* monoclinic Cu1 O7 P2 Pd1 in #5, neutral vacant O site (site 4 of 4), 33-atom supercell, referenced to the pure elements: vdW-DF-cx (remark: not the ground state; doubtful: it includes the strain energy of another functional's geometry) formation enthalpy 2.7 eV
* orthorhombic Co1 Fe3 in #65, neutral vacant Co site, periodic cell with 32 atoms: PBEsol+DMFT maximum long-time d-shell magnetic moment in the paramagnetic phase 2.251 μB, max. instantaneous d moment 2.606 μB
* tetragonal Fe1 Ti4(100) surface in #87, 10.6 Å thick film: DFT (PBEsol) mean density of states in a window of roughly ±0.2 eV centred on EF 1.301 states/eV per atom
* tetragonal Ba2 Ge1 Pt4 Sb3 in #115: DFT (PBEsol) mean density of states in a window of roughly ±0.4 eV centred on EF 0.504 states/eV per atom
* tetragonal Ni2 Pt1 Ru1(110) surface in #123, 9.3 Å thick film: WC (remark: doubtful: it includes the strain energy of another functional's geometry) E_surf 2.9 J m-2
* orthorhombic Mn3 Rb2 Se4 in #72: HSE06 hybrid DFT (remark: not the ground state) theoretical maximum gap around the Fermi energy 2.306 eV, theoretical HOMO-LUMO energy gap ΔEHL 2.306 eV, largest atomic spin magnetic moment 4.564 μB
* orthorhombic ordered Sn0.5Ge0.5Te in #26, ultrathin sheet, 1L: r2SCAN+rVV10 (remark: doubtful) E_vac − E_VBM 4.2 eV
* tetragonal Cl6 K1 Rb1 Zr1 in #82: SCAN+rVV10 (remark: doubtful) directionally averaged hole effective mass (harmonic mean) 2.035 m_0
* hexagonal Au1 Ga3 Ge2 La3(10-10) surface in #189, 6.3 Å thick film: vdW-DF2 mean density of states in a window of roughly ±0.2 eV centred on EF 0.407 states/eV per atom
* monoclinic Pb4 Se5 Sn1 in #12: r2SCAN meta-GGA (remark: doubtful) electron effective mass 0.13 m_0
* orthorhombic Ni1 Si5 Zr6 in #38, middle dopant pair: r2SCAN meta-GGA mean density of states in a window of roughly ±0.4 eV centred on EF 0.541 states/eV per atom
* trigonal Al1 B2 P3 in #156, Se-for-P substitution (site 4 of 6), 1 in every 18 substituted: DFT (PBEsol) mean density of states in a window of roughly ±0.4 eV centred on EF 0.197 states/eV per atom
* tetragonal Ge4 La1 Sr1(100) surface in #119, 11.2 Å thick film: HSE06 hybrid DFT mean density of states in a window of roughly ±0.2 eV centred on EF 0.371 states/eV per atom
* Hg3ZnS4 in Cm, (010) surface, 6.1 Å film: HISS+SOC electron affinity χ 4.1 eV
* monoclinic Br5 Ca4 P1(010) surface in #12, 4.2 Å thick film: DFT-LDA theoretical electronic band gap 1.7 eV
* rhombohedral Au2 Ga1 Pd1 Sc4 in #166, Zn-for-Ga substitution, 1 in every 4 substituted: r2SCAN meta-GGA a-axis length 4.746 Å, unit-cell parameter c 23.22 Å, average bond length at the dopant site (14 nearest neighbors) 3.075 Å, relative variation of the volume per atom -0.101 %
* L10 MnNi in P4/mmm: DFT (PBEsol) mean density of states in a window of roughly ±0.4 eV centred on EF 0.795 states/eV per atom, spin polarization near the Fermi level -43.05 %, largest atomic spin magnetic moment 3.419 μB, magnetocrystalline anisotropy per atom (positive favours an easy axis over an easy plane) -0.003 meV per atom, MCA energy density (+ easy axis, − easy plane) -0.038 MJ/m³, orbital magnetic moment of the most magnetic element 0.011 μB
* tetragonal Al3 Co2 Pt1(101) surface in #123, 10.7 Å thick film: optB86b-vdW (remark: doubtful: it includes the strain energy of another functional's geometry) E_surf 2.6 J m-2
* tetragonal Al1 Pt2 Sr1 Ti1 in #119, neutral vacant Sr site, periodic cell with 25 atoms: v2-sregTM mean density of states in a window of roughly ±0.4 eV centred on EF 0.909 states/eV per atom
* tetragonal Ag2 Ge1 Mn1 S4 in #82, P-for-S substitution, 1 in every 16 substituted: DFT-LDA total magnetization of the cell 1 μB, largest atomic spin magnetic moment 4.521 μB
* GeSb4STe6 in P-3m1, Cd substituting for Sb (next to 6 Te), 1 in 16: r2SCAN+rVV10 a-axis length 4.196 Å, unit-cell parameter c 23.69 Å, average bond length at the dopant site (6 nearest neighbors) 3.038 Å, relative variation of the volume per atom -1.162 %
* BaHAt in P4/nmm, neutral H vacancy, 24-atom cell: DFT (PBEsol) total magnetization of the cell 1 μB, largest atomic spin magnetic moment 0.038 μB
* In2Ga3P3As2 in R3m, neutral Ga vacancy (site 1 of 3), 40-atom cell, from the pure elements: r2SCAN+D3(BJ)-ATM (remark: doubtful) formation enthalpy 3.4 eV
* tetragonal Ge2 Ir1 La1 Si1(100) surface in #107, 6.6 Å thick film: HSE06 hybrid DFT (remark: doubtful: it includes the strain energy of another functional's geometry) E_surf 1.2 J m-2